{"compound": "AgGaSiO4", "space_group": "I212121", "system": "at 3 GPa", "method": "B3LYP", "theoretical direct band gap [eV]": 3.197}
{"compound": "HfNb5Ti4Si6", "space_group": "No. 38", "method": "r2SCAN meta-GGA", "average DOS within approximately ±0.4 eV of the Fermi level [states/eV per atom]": 0.675}
{"compound": "Cu3TaSe2Te2", "space_group": "Cmm2", "method": "DFT (PBEsol)", "formation energy per atom [eV atom⁻¹]": -0.35}
{"compound": "Ca3BiCl3", "space_group": "No. 221", "method": "GW (G0W0@PBEsol)", "theoretical Eg [eV]": 3.29}